InMgLiF6 in P42nm was studied in r²SCAN, where its effective mass of electrons equals 0.64 m_e.

AgNa2Sb in Cmcm was studied in r2SCAN+rVV10, where its effective mass of electrons equals 0.40 m_e.

ZnCdS2 in Cm was studied in r²SCAN, where its effective mass of electrons equals 0.18 m_e.

Within r²SCAN, Lu2LiRbO4 in Cmcm is found to have an effective mass of electrons of 0.70 m_e.

Within r2SCAN+U, BaLuCo4O7 in Pna21 is found to have an effective mass of electrons of 21.00 m_e.

Within r2SCAN+rVV10, AmIF in P4/nmm is found to have an effective mass of electrons of 0.75 m_e.

Within r2SCAN+rVV10, HfPbK2Te4 in P2/m is found to have an effective mass of electrons of 0.50 m_e.

SiS2 (silicon disulfide) in P21/c was studied in r2SCAN+rVV10, where its effective mass of electrons equals 0.75 m_e.

C18H12N2O4 in P-1 was studied in r2SCAN+rVV10, where its effective mass of electrons equals 6.20 m_e.

α′H-dicalcium silicate was studied in r²SCAN, where its effective mass of electrons equals 0.46 m_e.

In2Rb2As2O7 in P-3m1 was studied in r²SCAN, where its effective mass of electrons equals 0.96 m_e.

K2SnF6·H2O in Fddd was studied in r²SCAN, where its effective mass of electrons equals 0.74 m_e.

PdAgAs2O7 in C2 was studied in r²SCAN, where its effective mass of electrons equals 2.40 m_e.

Within r2SCAN+rVV10, C12H11CdN5O6 in P-1 is found to have an effective mass of electrons of 25.00 m_e.

Within r²SCAN, LaCa3P3 in P213 is found to have an effective mass of electrons of 2.00 m_e.

Within r²SCAN, Na3SeO4F in P-43m is found to have an effective mass of electrons of 0.58 m_e.

TcNaCl4 in P-1 was studied in r2SCAN+rVV10, where its effective mass of electrons equals 9.40 m_e.

Within r²SCAN, BiYO3 in R3c is found to have an effective mass of electrons of 0.84 m_e.

Within r²SCAN, AuBaH2 in P21/c is found to have an effective mass of electrons of 0.86 m_e.

Hg3AsI3 in Pm was studied in r2SCAN+rVV10, where its effective mass of electrons equals 0.09 m_e.

Within r²SCAN, Y3CuO6 in P-1 is found to have an effective mass of electrons of 2.30 m_e.

Within r2SCAN+rVV10, Hf2Cs3P5S18 in Cc is found to have an effective mass of electrons of 2.50 m_e.

Within r2SCAN+U, CrKF6 in R-3 is found to have an effective mass of electrons of 13.00 m_e.

Within r2SCAN+U, FeAlB2O6 in R-3 is found to have an effective mass of electrons of 30.00 m_e.